Simulation summary

| crystal | case | functional | remark | result |
|---|---|---|---|---|
| fluorinated wurtzite ZnO(10-10) with 11.9 F/nm² | ligand transfer F* + CH3COOH → CH3COO* + HF, which hands CH3COO to a top Zn atom (originally bonded to 4 F and 1 O), 1.34 nm² supercell | HSE06-D3(BJ)//r2SCAN+rVV10 | not checked against measurements; the surface is metastable, as it has a lower form | reactant adsorption energy before reaction (negative means binding) -1.10 eV; reaction energy ΔE = E(separated products) − E(separated reactants) -0.26 eV; energy change from the separated reactants to the products as adsorbed, desorption not included -0.69 eV; E_des of the gaseous product 0.43 eV; energy of reaction from isolated reactants to desorbed products, with the surface in its most stable structure found -0.38 eV |
| (101) face of α-cristobalite (SiO2) bearing 4.9 single silanols (≡Si–OH) per square nanometre | reaction O-Al(NMe2)2* + H2O → O-Al(NMe2)(OH)* + HNMe2 (co-reactant's ligand exchange; following O-H* + Al(NMe2)3 → O-Al(NMe2)2* + HNMe2; the grafted Al is bonded to one O and one OH of the surface), cell area 1.63 nm² | rev-vdW-DF2//r2SCAN+rVV10 | not checked against measurements; includes a rearrangement of the surface | E_ads before reaction (negative = bound) -0.77 eV |
| H-covered Ge(111) | reaction Si2Cl6(g) + H* → SiCl3* + SiHCl3(g) (exchange with a surface group; the two bonds swap partners) at a surface Ge atom, 1.25 nm² cell | RPBE//r2SCAN+rVV10 | not checked against measurements | reactant adsorption energy (negative if bound) 0.21 eV; net reaction energy including product desorption, from separated reactants to separated products -0.11 eV; E_rxn with the gaseous product still adsorbed, relative to the separated reactants 0.12 eV; product desorption energy -0.23 eV |
| (2×1) Si(100) with one iodine atom chemisorbed on each atom of the surface dimers | etch step (*Si)2(*SiI)SiI + HF(g) → (*Si)2(*SiI)SiF + HI(g) (HF replacing I), cell area 1.18 nm² | rev-vdW-DF2//r2SCAN+rVV10 | not checked against measurements; includes the strain of a crowded layer | E_ads of the reactant (negative if bound) -0.20 eV; reaction energy ΔE_r (free reactants → free products) -0.21 eV; energy of reaction from infinitely separated reactants to surface-bound products prior to desorption -0.52 eV; desorption energy of the gas-phase product 0.30 eV |
| monolayer MoS2 with one in 16 top-layer S atoms missing | etch step PF3(g) → F (on 2 Mo) + PF2 (near the surface, with no covalent bond to it) (PF3 breaking its P-F bond), cell area 1.40 nm² | RPBE//r2SCAN+rVV10 | not checked against measurements | E_ads of the reactant (negative if bound) 0.12 eV; reaction energy ΔE_r (product relative to isolated reactants) 1.82 eV |
| hydroxylated α-Al2O3(0001), with 15.3 bridging OH per nm² | reaction O-Si(OEt)3* + H2O → O-Si(OH)(OEt)2* + EtOH (co-reactant's ligand exchange; following O-H* + Si(OEt)4 → O-Si(OEt)3* + EtOH; the grafted Si is bonded to one O of the surface), 1.37 nm² cell | r2SCAN+rVV10 | not checked against measurements | E_ads before reaction (negative = bound) -0.66 eV; reaction energy after byproduct desorption, relative to the separated reactants 0.07 eV; net energy change for adsorption plus surface reaction, starting from separated reactants and excluding product desorption -0.55 eV; gaseous product desorption energy 0.62 eV |
| clean Ni(111) | etch step CHF3(g) → CHF2 (on 1 Ni) + F (on 3 Ni) (CHF3 breaking its C-F bond), 0.83 nm² supercell | r2SCAN+rVV10 | not checked against measurements | reactant adsorption energy before reaction (negative means binding) -0.25 eV; ΔE from the separated reactants to the product -0.58 eV |
| clean GaN (10-10) | reaction GaCl3(g) → GaCl2* + Cl* (dissociative adsorption; GaCl2 goes to the Ga atom and Cl to the N atom) at two top atoms that face each other across a trough (bare Ga and bare N), 1.32 nm² supercell | HSE06-D3(BJ)//r2SCAN+rVV10 | not checked against measurements | reactant adsorption energy (negative if bound) -3.47 eV |
| clean AlSb(110) | reaction Al(CH3)3(g) → Al(CH3)2* + CH3* (dissociative adsorption; Al(CH3)2 goes to the Sb atom and CH3 to the Al atom) at two bonded surface atoms (bare Al and bare Sb), 1.61 nm² cell | HSE06-D3(BJ)//r2SCAN+rVV10 | not checked against measurements | reactant adsorption energy (negative if bound) -1.39 eV; ΔE_rxn from the separated reactants to the product -1.66 eV |
| LaF3(0001) | ligand transfer F* + AlCl2(CH3) → Cl* + AlFCl(CH3), which hands Cl to a top La atom (originally bonded to 9 F), 1.33 nm² cell | ωB97M-V//r2SCAN+rVV10 | not checked against measurements | reactant adsorption energy before reaction (negative means binding) -2.22 eV |
| bare bixbyite Y2O3(111) | etch step *Y + *OH + HCl(g) → *Y-Cl + H2O(g) (HCl turning OH into H2O; once the site has reacted with 1 HCl), 1.94 nm² cell | HSE06-D3(BJ)//r2SCAN+rVV10 | not checked against measurements | E_ads of the reactant (negative if bound) -0.40 eV; reaction energy ΔE_r (free reactants → free products) -0.53 eV; energy of reaction from infinitely separated reactants to surface-bound products prior to desorption -1.13 eV; desorption energy of the gas-phase product 0.60 eV |
| 4H-SiC(000-1) with all other sites capped by H | reaction Si2H6(g) → SiH3* + SiH3* (dissociative adsorption) at two neighbouring top atoms (bare C and bare C), 0.98 nm² supercell | r2SCAN+rVV10 | not checked against measurements | reactant adsorption energy (negative if bound) -0.36 eV; ΔE_rxn from the separated reactants to the product -4.42 eV |
| β-Si3N4(0001) functionalized with 6.0 NH2 and 6.0 NH per square nanometer | reaction N-SiF3* + NH3 → N-SiF2(NH2)* + HF (co-reactant's ligand exchange; following N-H* + SiF4 → N-SiF3* + HF; the grafted Si is bonded to one NH of the surface), cell area 1.50 nm² | r2SCAN+rVV10 | not checked against measurements | E_ads before reaction (negative = bound) -0.55 eV; reaction energy after byproduct desorption, relative to the separated reactants 0.91 eV; net energy change for adsorption plus surface reaction, starting from separated reactants and excluding product desorption 0.05 eV; gaseous product desorption energy 0.86 eV |
| (100)-oriented Si0.5Ge0.5 with a 2×1 surface whose dimer atoms each carry one H | etch step (*Ge)2(*SiH)Ge• + HBr(g) → (*Ge)2(*SiH)GeBr + H(g) (the dangling bond taking Br from HBr), cell area 1.22 nm² | RPBE//r2SCAN+rVV10 | not checked against measurements; one random arrangement of the alloy | E_ads of the reactant (negative if bound) -0.01 eV; reaction energy ΔE_r (free reactants → free products) 0.88 eV; energy of reaction from infinitely separated reactants to surface-bound products prior to desorption 0.87 eV; desorption energy of the gas-phase product 0.01 eV |
| F-terminated m-HfO2(-111) (18.3 F nm⁻²) | ligand transfer F* + In(CH3)3 → CH3* + InF(CH3)2, which hands CH3 to a top Hf atom (originally bonded to 5 F and 3 O), 1.31 nm² supercell | RPBE//r2SCAN+rVV10 | not checked against measurements; the starting site has a lower form; the surface is metastable, as it has a lower form | reactant adsorption energy before reaction (negative means binding) 0.29 eV; reaction energy ΔE = E(separated products) − E(separated reactants) 1.12 eV; energy change from the separated reactants to the products as adsorbed, desorption not included -0.54 eV; E_des of the gaseous product 1.66 eV |
| clean GaSb(110) | reaction Sb(CH3)3(g) → Sb(CH3)2* + CH3* (dissociative adsorption; Sb(CH3)2 goes to the Sb atom and CH3 to the Ga atom) at two bonded surface atoms (bare Ga and bare Sb), 1.58 nm² cell | HSE06-D3(BJ)//r2SCAN+rVV10 | not checked against measurements | reactant adsorption energy (negative if bound) -1.37 eV; ΔE_rxn from the separated reactants to the product -1.72 eV |
| H-passivated InN(0001) (2×2) surface with N adatoms | reaction B(C2H5)3(g) + H* → B(C2H5)2* + C2H6(g) (exchange with a surface group; the molecule's C atom bonds to the surface group's H atom, and the rest of the molecule stays on the surface) at a surface N adatom, 1.30 nm² supercell | HSE06-D3(BJ)//r2SCAN+rVV10 | not checked against measurements | reactant adsorption energy (negative if bound) -1.72 eV; net reaction energy including product desorption, from separated reactants to separated products -1.59 eV; E_rxn with the gaseous product still adsorbed, relative to the separated reactants -1.94 eV; product desorption energy 0.35 eV |
| non-crystalline AlOF | ligand transfer F* + Ga(CH3)3 → CH3* + GaF(CH3)2, which hands CH3 to a top Al atom (originally bonded to 4 F and 2 O), 1.39 nm² supercell | r2SCAN+rVV10 | not checked against measurements; one site of one small amorphous model; the starting site has a lower form | reactant adsorption energy before reaction (negative means binding) -0.98 eV; energy change from the separated reactants to the products as adsorbed, desorption not included -0.24 eV |
| clean InAs(001)-β2(2×4) | reaction PH3(g) → PH2* + H* (dissociative adsorption) at the two atoms of one dimer (bare As and bare As), the dimer is a top one, 2.96 nm² cell | HSE06-D3(BJ)//r2SCAN+rVV10 | not checked against measurements | reactant adsorption energy (negative if bound) -0.77 eV; ΔE_rxn from the separated reactants to the product -0.02 eV |
| InF3 surface with (01-12) orientation | ligand transfer F* + SnCl4 → Cl* + SnFCl3, which hands Cl to a top In atom (originally bonded to 6 F), 1.17 nm² supercell | HSE06-D3(BJ)//r2SCAN+rVV10 | not checked against measurements | reactant adsorption energy before reaction (negative means binding) -1.33 eV; reaction energy ΔE = E(separated products) − E(separated reactants) -0.01 eV; energy change from the separated reactants to the products as adsorbed, desorption not included -0.55 eV; E_des of the gaseous product 0.54 eV |
| hydroxylated β-Ga2O3(010) surface (5.8 terminal OH nm⁻², 5.8 bridging OH nm⁻²) | reaction O-H* + Sn(OMe)4 → O-Sn(OMe)3* + MeOH (first ligand exchange), 1.37 nm² supercell | ωB97M-V//r2SCAN+rVV10 | not checked against measurements; other bonds change too | reactant adsorption energy (negative if bound) -3.83 eV |
| hydroxylated (0001) surface of hexagonal La2O3 with 10.0 OH groups per nm² | reaction O-H* + InMe3 → O-InMe2* + CH4 (first ligand exchange), 1.20 nm² supercell | HSE06-D3(BJ)//r2SCAN+rVV10 | not checked against measurements | reactant adsorption energy (negative if bound) -1.75 eV; reaction energy at the most stable site found, from separated reactants to separated products -2.16 eV |
| OH-terminated amorphous InGaZnO4 (6.9 OH nm⁻²) | reaction O-H* + InMe2(dmp) → O-InMe(dmp)* + CH4 (first ligand exchange; dmp = 3-dimethylaminopropyl), cell area 1.16 nm² | RPBE//r2SCAN+rVV10 | not checked against measurements; a bond of the adsorbed molecule has already changed; includes a rearrangement of the surface; one patch of a glass that a learned potential made | E_ads before reaction (negative = bound) 0.27 eV |
| clean MgO(100) surface | ligand transfer O* + MoF6 → O-MoF5* + F*, which hands F to a top Mg atom (originally bonded to 5 O), 1.41 nm² supercell | HSE06-D3(BJ)//r2SCAN+rVV10 | not checked against measurements | reactant adsorption energy before reaction (negative means binding) -2.36 eV |
| clean GaAs(111)B-2×2 | reaction GaCl3(g) → GaCl2* + Cl* (dissociative adsorption) at two atoms of one trimer (bare As and bare As), 1.66 nm² cell | RPBE//r2SCAN+rVV10 | not checked against measurements | reactant adsorption energy (negative if bound) 0.03 eV; ΔE_rxn from the separated reactants to the product 0.53 eV |
| HfF4(100) | ligand transfer F* + Ga(CH3)3 → CH3* + GaF(CH3)2, which hands CH3 to a top Hf atom (originally bonded to 6 F), 1.52 nm² cell | ωB97M-V//r2SCAN+rVV10 | not checked against measurements | reactant adsorption energy before reaction (negative means binding) -1.01 eV; reaction energy ΔE = E(separated products) − E(separated reactants) 0.93 eV; energy change from the separated reactants to the products as adsorbed, desorption not included -1.13 eV; E_des of the gaseous product 2.06 eV |
| LiF surface with (100) orientation | ligand transfer F* + AlF(CH3)2 → CH3* + AlF2(CH3), which hands CH3 to a top Li atom (originally bonded to 5 F), 1.18 nm² supercell | HSE06-D3(BJ)//r2SCAN+rVV10 | not checked against measurements | reactant adsorption energy before reaction (negative means binding) -1.73 eV; reaction energy ΔE = E(separated products) − E(separated reactants) 1.55 eV |
| otherwise H-saturated Ge(001)(2×1) | reaction Ga(CH3)3(g) → Ga(CH3)2* + CH3* (dissociative adsorption; Ga(CH3)2 goes to the Ge atom and CH3 to the Sn atom) at neighbouring atoms of two dimers in one row (bare Ge and bare Sn), 2.56 nm² supercell | RPBE//r2SCAN+rVV10 | not checked against measurements | reactant adsorption energy (negative if bound) 0.28 eV; ΔE_rxn from the separated reactants to the product -0.88 eV |
| hydroxylated bixbyite In2O3(111) with 3.4 bridging OH nm⁻² | reaction O-InMe2* + N2O → O-InMe(OMe)* + N2 (oxidant's insertion; following O-H* + InMe3 → O-InMe2* + CH4; the grafted In is bonded to one O and one OH of the surface), cell area 1.78 nm² | rev-vdW-DF2//r2SCAN+rVV10 | not checked against measurements | E_ads before reaction (negative = bound) -0.28 eV; reaction energy after byproduct desorption, relative to the separated reactants -2.45 eV; net energy change for adsorption plus surface reaction, starting from separated reactants and excluding product desorption -2.57 eV; gaseous product desorption energy 0.12 eV |
| bare InP(110) | reaction H2S(g) → SH* + H* (dissociative adsorption; SH goes to the In atom and H to the P atom) at two top atoms that face each other across a trough (bare In and bare P), cell area 1.47 nm² | HSE06-D3(BJ)//r2SCAN+rVV10 | not checked against measurements | E_ads before reaction (negative = bound) -0.97 eV; ΔE_rxn (separated reactants → product) -1.03 eV |